First-principles data

Task: estimate the HSE06 result for a Hg atom occupying a Cd lattice site (HgCd) in wurtzite cadmium selenide (1 of 18 replaced).
Answer: computed widest gap near the Fermi level 1.425 eV and computed gap between filled and empty levels 1.425 eV
Experimentally, undoped CdSe (P63mc) has a band gap of 1.7 eV (bulk).

Task: estimate the rev-vdW-DF2 result for a neutral Ca vacancy in SrCaMgPAs (Cmc21) (60-atom cell).
Answer: computed widest gap near the Fermi level 1.200 eV and computed gap between filled and empty levels 0.000 eV